First-principles data

Task: estimate the r2SCAN ΔSCF on r2SCAN+rVV10 geometries result for a Br atom (bonded to Br, and to Hf of the surface) of intact adsorbed Br2 on hydroxylated monoclinic HfO2(-111), with 2.3 terminal OH and 2.3 bridging OH per nm² (coverage 0.76 per nm²) (remark: not checked against measurements).
Answer: Br 3d5/2 XPS shift, initial-state part (ref. Br bonded to Br in Br2 gas) -0.16 eV